Sm2(SeO3)3 (P-1, #2) by r2SCAN => elastic modulus c45 1.9 GPa, elastic modulus c46 0.2 GPa, elastic modulus c56 -5.9 GPa
Bi(NO3)3 (P21/c, #14) by r2SCAN+rVV10 => elastic modulus c46 -1.9 GPa
silver ruthenium oxide AgRuO3 (R-3, #148) by r2SCAN (remark: elastically unstable) => elastic modulus c15 0.0 GPa
AlSe2 (C2/m) by r2SCAN+rVV10 (remark: elastically unstable) => elastic modulus c44 3.3 GPa, elastic modulus c55 19.2 GPa, elastic modulus c66 3.2 GPa, elastic modulus c15 0.6 GPa, elastic modulus c25 -1.6 GPa, elastic modulus c35 8.2 GPa
indium aluminum telluride InAlTe3 (Cc, #9) by r2SCAN+rVV10 => elastic modulus c11 52.2 GPa, elastic modulus c12 16.5 GPa, elastic modulus c13 9.9 GPa, elastic modulus c22 44.0 GPa, elastic modulus c23 13.5 GPa, elastic modulus c33 63.1 GPa
Sm3Co2Ge4 (C2/m) by r2SCAN => elastic modulus c46 7.0 GPa
Sc6Si2Se3S (C2/m, #12) by r2SCAN => elastic modulus c46 -8.9 GPa
Ti-Mn-Co compound Ti5MnCo4 (P4/mmm, #123) by r2SCAN => elastic modulus c11 309 GPa, elastic modulus c12 96.5 GPa, elastic modulus c13 97.0 GPa, elastic modulus c33 298 GPa, elastic modulus c44 81.3 GPa, elastic modulus c66 82.0 GPa
Y4CTe3 (Cmmm, #65) by r2SCAN+rVV10 => elastic modulus c11 124 GPa, elastic modulus c12 49.7 GPa, elastic modulus c13 61.5 GPa, elastic modulus c22 127 GPa, elastic modulus c23 25.9 GPa, elastic modulus c33 141 GPa
GdC2 (I4/mmm) by r2SCAN => elastic modulus c11 176 GPa, elastic modulus c12 88.8 GPa, elastic modulus c13 18.5 GPa, elastic modulus c33 452 GPa, elastic modulus c44 12.3 GPa, elastic modulus c66 80.5 GPa
NbS3 (P21/c) by r2SCAN+rVV10 => elastic modulus c44 8.9 GPa, elastic modulus c55 23.1 GPa, elastic modulus c66 34.6 GPa, elastic modulus c15 -0.4 GPa, elastic modulus c25 0.6 GPa, elastic modulus c35 1.1 GPa
calcium manganese germanide CaMnGe (P4/nmm, #129) by r2SCAN => elastic modulus c11 127 GPa, elastic modulus c12 9.7 GPa, elastic modulus c13 36.4 GPa, elastic modulus c33 92.5 GPa, elastic modulus c44 46.1 GPa, elastic modulus c66 45.1 GPa